HfS₂ (hafnium sulfide), Ti substitutional on Hf in a sheet, 11.1% Ti; vdW-DF2; EA: 5.6 eV
Sr4HfTiO8 (Cmmm); DFT-PBEsol (remark: doubtful); reciprocal of the direction-averaged inverse hole effective mass: 1.491 m0
ErRu₂Si₂ (erbium ruthenium silicide) (No. 139); DFT-r2SCAN; DOS within ~0.2 eV of E_F: 1.036 states/eV per atom; spin polarization P close to the Fermi level: -56.93 %; largest local spin magnetic moment μ_spin: 2.863 μ_B [lab value: ordered moment 6.6 μB (for Er)]
ScBi₃O₆ (scandium bismuth oxide) (No. 14), (010)-oriented surface, 6.2 Å film; r2SCAN+rVV10; surface energy: 0.7 J m-2